1. SiF4(ads) on surface-fluorinated α-phase Al2O3(0001) with 15.3 bridging F per 100 Å², molecular adsorption, coverage 0.73 nm⁻²: RPBE-D3//r2SCAN+rVV10 (remark: not checked against measurements) ΔE_ads (negative means binding) -0.21 eV
2. BCl3 on an AlN(0001) slab with NH2 on three out of four top Al atoms and NH3 on the others, molecular adsorption, coverage 1.00 nm⁻²: RPBE-D3//r2SCAN+rVV10 (remark: not checked against measurements; the slab has an unscreened polarization field) ΔE_ads (negative means binding) -0.83 eV
3. WF6 on hydroxylated bixbyite In2O3(111) with 3.4 bridging OH per nm², molecular adsorption, coverage 0.56 nm⁻²: HSE06-D3//r2SCAN+rVV10 (remark: not checked against measurements; at best metastable, as a reacted form is lower in r2SCAN+rVV10; a bond of the surface opens) ΔE_ads (negative means binding) -1.96 eV
4. AlMe3 adsorbed on GaN(10-10), with one NH2 on each top Ga and one H on each top N, coverage 1.01 per nm², intact: RPBE-D3//r2SCAN+rVV10 (remark: not checked against measurements; counts from the monomer, though the vapour can be largely dimers) ΔE_ads (negative means binding) -1.39 eV
5. AlMe2Cl adsorbed on Ge(100)-(2×1), with one OH and one H on each dimer, and every OH on the same side of the row, molecular adsorption, coverage 0.78 nm⁻²: rev-vdW-DF2//r2SCAN+rVV10 (remark: not checked against measurements; counts from the monomer, though the vapour can be largely dimers) ΔE_ads (negative means binding) -1.76 eV
6. N2 adsorbed on the α-quartz SiO2 (0001) surface (9.7 geminal silanols nm⁻²), molecular adsorption, coverage 0.70 nm⁻²: ωB97M-V//r2SCAN+rVV10 (remark: the same calculation in r2SCAN+rVV10 missed its lab check) ΔE_ads (negative means binding) -0.14 eV
7. CH3CHCH2_ads on molybdenum (321): RPBE//rev-vdW-DF2 (remark: the same calculation in rev-vdW-DF2 missed its lab check) binding energy to the surface (negative if bound) -0.85 eV, formation energy relative to CH4(g) and H2(g) 2.18 eV
8. cyclo[CH(SiI3)CHCHCHCH] adsorbed on Si-terminated TiSi(210) (axes b < c < a): r2SCAN+rVV10//rev-vdW-DF2 (remark: the same calculation in rev-vdW-DF2 missed its lab check) binding energy to the surface (negative if bound) -2.06 eV, E_form using HI, SiH4, CH4 and H2 gases as references 2.44 eV